| formula | symmetry | case | functional | hole mass (harmonic mean over directions) [m_e] |
|---|---|---|---|---|
| C$_{26}$H$_{16}$O$_{2}$ | P2$_{1}$/c, No. 14 | at p = 0.5 GPa | rVV10 | 1.613 |